First-principles data

With r2SCAN+rVV10, we obtain for the reaction Ge-Ge + H2 → Ge-H + H-Ge of one molecule with one Ge-Ge bond in GeSe (amorphous) (at one 2.52 Å bond picked as typical, with the attacked Ge bonded to 4 Ge, and the leaving Ge to 2 Se and 2 Ge at angles of 85°, 114° and 120° to the bond, with the molecule beside it, before it reacts) (remark: a learned potential made the glass) a distance d between the Ge at the site of attack and the leaving Ge of 2.53 Å, a distance between the attacked Ge and the attacking H of the molecule of 3.90 Å, a H···H distance (attacking atom of the molecule to transferred atom) of 0.75 Å and an internuclear distance r from the migrating H to the leaving-group Ge of 3.73 Å.